Computed values

- TiN(111), with a full layer of NH in the places of the next N, Al atom (bonded to 2 C and Cl, and to N of the surface) of intact adsorbed AlMe2Cl, coverage 1.08 per nm²: r²SCAN+rVV10 (remark: an idealized termination; a bond of the surface opens) bond length d(Al-C) 1.99 angstrom, bond length d(Al-Cl) 2.25 angstrom, Al–N(surf) bond length 1.93 angstrom, height h above the top non-H atom of the adsorbate-free slab 2.0 angstrom